{"compound": "peroxide defect (q = +2) formed by hole self-trapping in amorphous Ga-Zn oxide with Ga:Zn = 2:1", "system": "on atoms within a few Å of an O site at the top of the valence band, originally bonded to Ga at 1.86 Å, Zn at 1.88 Å, Zn at 2.00 Å", "method": "HISS", "remark": "a learned potential made the glass; not checked against measurements, and a related check on crystals missed; one site in one model; includes a lasting rearrangement of the glass", "transition level (2+/0) below Ec [eV]": 2.81, "transition level (2+/0) above Ev [eV]": 0.98}
{"compound": "nitrogen incorporated in place of oxygen in an amorphous In-Zn-O network (In-to-Zn ratio of 1 to 2)", "system": "at an O site originally bonded to Zn at 1.95 Å, Zn at 2.03 Å, In at 2.12 Å, In at 2.51 Å", "method": "r²SCAN", "remark": "a learned potential made the glass; not checked against measurements, and a related check on crystals missed; a single hole may be bound too weakly; one site in one model; includes a lasting rearrangement of the glass", "donor level (+/0) below Ec [eV]": 0.34, "donor level (+/0) above Ev [eV]": 0.77}